At the RPBE + Boltzmann transport level, tetragonal SrAg2Ge2 (I4/mmm) (remark: the same calculation in r2SCAN missed its lab check) shows a phonon-limited resistivity at 373 K (along a) of 25.9 μΩ cm, a phonon-limited resistivity at 373 K (along c) of 12.1 μΩ cm and a phonon-limited resistivity at 373 K (averaged over directions) of 18.7 μΩ cm.
According to r2SCAN + Boltzmann transport, hcp calcium metal has a phonon-limited resistivity at 373 K (along a) of 10.4 μΩ cm, a phonon-limited resistivity at 373 K (along c) of 8.37 μΩ cm and a phonon-limited resistivity at 373 K (averaged over directions) of 9.62 μΩ cm.
According to r2SCAN + Boltzmann transport, AlB2-type NbB2 (P6/mmm) (remark: this method missed its lab check) has a phonon-limited resistivity at 373 K (along a) of 13.3 μΩ cm, a phonon-limited resistivity at 373 K (along c) of 13.2 μΩ cm and a phonon-limited resistivity at 373 K (averaged over directions) of 13.3 μΩ cm.
At the r2SCAN + Boltzmann transport level, tetragonal pentamolybdenum trisilicide (remark: this method missed its lab check; the mean free path is too short for Boltzmann transport to be reliable) shows a phonon-limited resistivity at 373 K (along a) of 51.9 μΩ cm, a phonon-limited resistivity at 373 K (along c) of 62.1 μΩ cm and a phonon-limited resistivity at 373 K (averaged over directions) of 54.9 μΩ cm.
According to r2SCAN + Boltzmann transport, tetragonal CaCu2Si2 (I4/mmm) (remark: this method missed its lab check) has a phonon-limited resistivity at 373 K (along a) of 12.5 μΩ cm, a phonon-limited resistivity at 373 K (along c) of 9.00 μΩ cm and a phonon-limited resistivity at 373 K (averaged over directions) of 11.1 μΩ cm.
According to r2SCAN+SOC + Boltzmann transport, D8m pentatungsten trisilicide (remark: the same calculation in r2SCAN missed its lab check; the mean free path is too short for Boltzmann transport to be reliable) has a phonon-limited resistivity at 373 K (along a) of 72.2 μΩ cm, a phonon-limited resistivity at 373 K (along c) of 99.0 μΩ cm and a phonon-limited resistivity at 373 K (averaged over directions) of 79.4 μΩ cm.
At the r2SCAN + Boltzmann transport level, tetragonal YCu2Si2 (I4/mmm) (remark: this method missed its lab check) shows a phonon-limited resistivity at 373 K (along a) of 13.1 μΩ cm, a phonon-limited resistivity at 373 K (along c) of 12.8 μΩ cm and a phonon-limited resistivity at 373 K (averaged over directions) of 13.0 μΩ cm.
At the r2SCAN + Boltzmann transport level, RhSi (Pnma) (remark: this method missed its lab check) shows a phonon-limited resistivity at 373 K (along a) of 314 μΩ cm, a phonon-limited resistivity at 373 K (along b) of 31.5 μΩ cm, a phonon-limited resistivity at 373 K (along c) of 85.0 μΩ cm and a phonon-limited resistivity at 373 K (averaged over directions) of 64.3 μΩ cm.
At the r2SCAN+SOC + Boltzmann transport level, orthorhombic Mo2CoB2 (Immm) (remark: the same calculation in r2SCAN missed its lab check) shows a phonon-limited resistivity at 373 K (along a) of 28.5 μΩ cm, a phonon-limited resistivity at 373 K (along b) of 21.9 μΩ cm, a phonon-limited resistivity at 373 K (along c) of 36.5 μΩ cm and a phonon-limited resistivity at 373 K (averaged over directions) of 27.7 μΩ cm.
According to r2SCAN+SOC + Boltzmann transport, Os (P63/mmc) has a phonon-limited resistivity at 373 K (along a) of 12.3 μΩ cm, a phonon-limited resistivity at 373 K (along c) of 8.08 μΩ cm and a phonon-limited resistivity at 373 K (averaged over directions) of 10.5 μΩ cm.
According to r2SCAN + Boltzmann transport, δ-Pd2Al3 (P-3m1) (remark: this method missed its lab check) has a phonon-limited resistivity at 373 K (along a) of 7.27 μΩ cm, a phonon-limited resistivity at 373 K (along c) of 10.1 μΩ cm and a phonon-limited resistivity at 373 K (averaged over directions) of 8.02 μΩ cm.
At the RPBE + Boltzmann transport level, C40 niobium disilicide (remark: the same calculation in r2SCAN missed its lab check) shows a phonon-limited resistivity at 373 K (along a) of 58.5 μΩ cm, a phonon-limited resistivity at 373 K (along c) of 32.3 μΩ cm and a phonon-limited resistivity at 373 K (averaged over directions) of 46.1 μΩ cm.